Simulation summary

Within r2SCAN+rVV10, AgAu2SI (P4/nmm, #129) is found to have an average volume per atom of 23.1 Å³/atom. Within r2SCAN+rVV10, BaAgAl2Ge (barium silver aluminum germanide) (P4/nmm, #129) is found to have an average volume per atom of 23.0 Å³/atom. CaVP2Se6 (R3, #146) was studied in r2SCAN+rVV10, where its average volume per atom equals 24.6 Å³/atom. CsKVF7 (cesium potassium vanadium fluoride) (Pmmn, #59) was studied in r2SCAN+U, where its average volume per atom equals 17.2 Å³/atom. NbVO2 (niobium vanadium oxide) (R-3m, #166) was studied in PBE, where its average volume per atom equals 11.3 Å³/atom. MgVS2 (R-3m) was studied in r2SCAN, where its average volume per atom equals 16.9 Å³/atom. Li2Pt(OH)6 (P-3, #147) was studied in r2SCAN+rVV10, where its average volume per atom equals 7.3 Å³/atom. NdRuB2 (Pnma) was studied in PBE, where its average volume per atom equals 13.3 Å³/atom. RbInSb2 (rubidium indium antimonide) (P42/ncm, #138) was studied in r2SCAN+rVV10, where its average volume per atom equals 39.3 Å³/atom. Within r2SCAN+U, MnTiF8 (Imm2) is found to have an average volume per atom of 12.1 Å³/atom. Li3AgI4 (lithium silver iodide) (P-43m, #215) was studied in HSEsol, where its average volume per atom equals 32.2 Å³/atom. Within r2SCAN, KCuF4 (potassium copper fluoride) (I4/mcm, #140) is found to have an average volume per atom of 15.3 Å³/atom.